First-principles data

## rutile TiO$_{2}$ with 2 Al_Ti and 1 V_O per 16-f.u. cell, (101) film commensurately strained to a MoO$_{2}$ substrate, minimum-energy configuration among those examined, P1, ideal rutile crystal axes, single domain, 0 K, all strains held constant
DFT-LDA results
remark: the same calculation in r2SCAN+rVV10 missed its lab check; the rutile cell can't hold a distortion that may lower it; for one orientation of the dopants; seems to include a switch that may be irreversible; the cell is polar, so this may be a frozen ferroelectric's response; r2SCAN+rVV10 missed a lab check of how strain shifts anatase's soft mode; undoped rutile TiO2 comes out much too soft
polarization induced by 1 MV/cm (normal to the film, in the softer sense): 19.77 μC/cm²
energy density stored at 1 MV/cm (normal to the film, in the softer sense): 8.11 J/cm³

## intermediate of the gas-phase oxidative addition Rh(acac) + H2 → RhH2(acac), triplet, with both the old and the new bonds; acac: acetylacetonate
ωB97M-V//ωB97X-D3(BJ) results
remark: not checked against measurements; a ground state's spin is unsure
enthalpy at 298 K relative to the separated reactants: -73.0 kJ/mol

## C$_{2}$H$_{4}$(ads) on Ir(111), cell cross-section 1.03 nm^2
rev-vdW-DF2 results
remark: at best metastable in rev-vdW-DF2; a forced packing, past saturation
mean adsorption energy per adsorbate (negative if bound) (8.7 per nm²): 0.50 eV

## bare RuAl (110) substrate, C atom (in CH3; bonded to 3 H, and to Al and 2 Ru of the surface) of reacted Pt(MeCp)Me3 (split into C8H12Pt (on Al and Ru), CH3 (on Al and Ru) and H (on Ru)), 1.00 nm⁻² coverage
r2SCAN on r2SCAN+rVV10 geometries results
remark: other products may be lower
Bader charge of C (ground state): -0.64 e
Bader charge of C (with the core hole, counting its charge): -1.30 e
adsorbate's gain of Bader electrons with the core hole (which overstates the charge transfer): 0.68